## monoclinic hafnium dioxide [P2₁/c], substitutional Zr impurity at the Hf site complexed with a substitutional Sn impurity at the Hf site, charge -1, spin 1/2, about C1 symmetry, nucleus: Zr with 7 O at 2.02 to 2.27 Å, part of the defect, 3.87 Å from the atom with the most spin
r2SCAN on HSE06 geometries results
remark: this charge is never the stable one; the isotropic part is numerically unsure by about 3 MHz; the isotropic part lacks core polarization; in a test radical the isotropic part was over 25% off the all-electron value
isotropic hyperfine parameter a for zirconium-91: -0.24 MHz

## the reaction CH2CH* → CH2* + CH* on Rh(100)
optB88-vdW//rev-vdW-DF2 results
remark: not checked against measurements
energy change of the surface reaction, each species adsorbed on its own: -0.25 eV

## the gas-phase dissociative ionization e⁻ + Pt(CO)3(CNMe) → Pt(CO)3⁺ + CNMe + 2 e⁻, CNMe: methyl isocyanide
PBE0-D3(BJ)//ωB97X-D3(BJ) results
remark: not checked against measurements
thermochemical threshold at 0 K: 9.51 eV

## an N dangling bond (backed by two Si) with added H near the interface of SiO2 on Si3N4 (model 2), 5.1 Å into the amorphous Si3N4 from interface 1
r2SCAN meta-GGA results
remark: one site in one model; a lower structure may be missing; not checked against measurements
energy required to remove the H atom to a free neutral atom at fixed defect charge 0: 4.85 eV
dissociation energy for release of a free H atom, E_F = E_VBM of a-Si₃N₄: 4.85 eV
binding energy E_b referenced to an isolated H atom, positive for a bound state, for the Fermi level at the middle of the amorphous Si₃N₄ band gap: 3.59 eV
binding energy E_b referenced to an isolated H atom, positive for a bound state, for the Fermi level at the conduction band minimum of amorphous Si₃N₄: 1.81 eV

## zinc blende gallium monophosphide [F-43m], substitutional Zn impurity at the Ga site complexed with a substitutional O impurity at the P site, charge -1, spin 1/2, about Cs symmetry, nucleus: Ga with 3 P at 2.38 to 2.39 Å, with the most spin
r2SCAN on HSE06 geometries results
remark: this charge is never the stable one; the isotropic part lacks core polarization; in a test radical the isotropic part was over 25% off the all-electron value
gallium-69 contact hyperfine constant: 2130 MHz
dipolar hyperfine coupling T(⁶⁹Ga) (A∥ = A_iso + 2T): 73.2 MHz

## HfZrO4 [Pc], F on O's site next to Ta on Hf's site, polar orthorhombic phase, Hf and Zr in alternate (001) planes, charge -1, spin 1/2, on the O site with 2 Hf and 2 Zr at a mean 2.19 Å, about C1 symmetry, nucleus: F with 2 Zr at 2.16 to 2.33 Å, 1 Hf at 2.21 Å and 1 O at 2.47 Å, part of the defect, 3.08 Å from the atom with the most spin
r2SCAN on HSE06 geometries results
remark: this charge is never the stable one
net spin within the atom's Voronoi cell: 0.004 electrons

## wurtzite GaN [P63mc], Zn on Ga's site next to a vacancy of Ga, charge -1, spin 3/2, about C1 symmetry, nucleus: N with 2 Ga at 1.90 Å and 1 Zn at 1.97 Å, with the most spin
HSE06 hybrid DFT results
smallest-magnitude principal value of the ¹⁴N hyperfine tensor: -0.70 MHz
intermediate-magnitude principal value of the ¹⁴N hyperfine tensor: -0.80 MHz
¹⁴N HFC tensor principal value of greatest magnitude: 37.0 MHz
core-polarization contribution to the ¹⁴N isotropic hyperfine coupling constant: -13.0 MHz

## ZnSe (F-43m) with Br on 6.25% of the Se sites (1.4×10²¹ cm⁻³), periodic array of neutral dopants, at the undoped r2SCAN lattice, no spin-orbit coupling
LAK on r2SCAN geometries results
remark: the same calculation in HSE06 missed its lab check
ΔE_BM (pristine host, rigid-band model, equal electron density): 1.385 eV
m*_opt (undoped host, rigid bands, same electron concentration): 0.412 m₀
unscreened ħω_p (undoped host, rigid bands, same electron concentration): 2.14 eV

## dangling bond on a Si atom bonded to three N, with O added, near the interface of Si₃N₄ on the polar orientations of Al₀.₂₅Ga₀.₇₅N, amorphous Si₃N₄ on Al₀.₂₅Ga₀.₇₅N(000-1) (N face), interface no. 2, 1.0 Å from the interface into the Si₃N₄
r2SCAN meta-GGA results
remark: one site in one model; shallow levels aren't counted; a lower structure may be missing; the passivant also bonds to other atoms; its rebonding leaves an atom further out short of a bond
equilibrium charge state with E_F = E_VBM of Al₀.₂₅Ga₀.₇₅N: 1 e
q (E_F at Al₀.₂₅Ga₀.₇₅N CBM): -1 e

## stack of two WSSe monolayers with opposing dipoles (Se-W-S/S-W-Se) in the AbA BcB arrangement, biaxial strain of -2%, stacking sequence read from the bottom up, capital letters denote anions
rev-vdW-DF2 results
remark: not checked against measurements
E_VBM − E_vac (top side): -4.902 eV
conduction band minimum relative to the top vacuum level: -3.721 eV

## interstitial H in the near-interface region of the HfO₂/In-terminated InP(001) system, 0.5 Å into the amorphous HfO2 from interface 2, the lower cation-terminated (001) face of InP against HfO2, bonded to 1 H at charge +1, bonded to 1 Hf + 1 In at charge -1
HISS results
remark: one site in one model; the defect moves or rebonds away from this site; a charge may be bound only by the small cell; the same calculation in HSE06 missed its lab check
U_eff = E(q+1) + E(q−1) − 2E(q) at q = 0: -0.50 eV

## SrF₂(111), reaction SrI* + F* → Sr vacancy + SrFI(g) at a top Sr atom (originally bonded to 7 F), 1.29 nm^2 surface supercell
rev-vdW-DF2//r2SCAN+rVV10 results
remark: not checked against measurements
desorption energy (E_des) of the etch product: 6.01 eV

## extra Ir atom in amorphous SiOₓ with x = 1.75, q = -1, midgap Fermi level, mean over the most stable site in each supercell
PBEsol on r2SCAN geometries results
remark: not checked against measurements; the glass is a bond-switching model
dissolution energy relative to bulk Ir: 2.74 eV
solution energy with a gas-phase Ir atom as reference: -5.63 eV

## hydroxylated (101) face of α-cristobalite SiO₂ with 4.9 OH nm⁻² present as single silanols, band of the O-H stretch of hydrogen-bonded OH bonded to Si (the higher in wavenumber of 2 such; one mode per cell) at the reacting site after the step O-H* + Mo(NMe2)4 → O-Mo(NMe2)3* + HNMe2, supercell cross-section 1.6 nm²
DFT (PBEsol) results
remark: not checked against measurements; the product may have lower forms
IR intensity per cell from the dynamic dipole normal to the surface: 15 km/mol

## AlF3, recoiling F atom, α-AlF3 structure, bonded to 2 Al, 176-atom cell at 0 K, kicked along [0.7 0.3 -1 0.95], 28° from pointing at a bonded neighbour, on a line that passes 0.8 Å from the F atom 5.0 Å ahead
r2SCAN molecular dynamics results
max. KE of any other atom (E_PKA = 11.9 eV): 3.3 eV
max. KE of any other atom (E_PKA = 14.3 eV): 4.0 eV
max. KE of any other atom (E_PKA = 17.2 eV): 4.7 eV
max. KE of any other atom (E_PKA = 20.6 eV): 5.7 eV
max. KE of any other atom (E_PKA = 24.8 eV): 6.6 eV
max. KE of any other atom (E_PKA = 29.7 eV): 7.8 eV

## clean Cu(111) surface, band of the symmetric Cu-O stretch of O bonded to three Cu (mixed with the antisymmetric Ru-O stretch of O bonded to three Cu and Ru; one mode per cell) at the reacting site after the step RuO4 → RuO3* + O*, supercell cross-section 0.9 nm²
rev-vdW-DF2 results
remark: not checked against measurements; the product may have lower forms
IR intensity per cell from the dynamic dipole normal to the surface: 2.7 km/mol